[r²SCAN+rVV10] Ta2Te3S (space group P-6m2): spin contribution to the total magnetic moment with SOC = 0.24 μB per formula unit
[DFT (r2SCAN)] Ba6SrIr (space group C2/c): spin contribution to the total magnetic moment with SOC = 0.80 μB per formula unit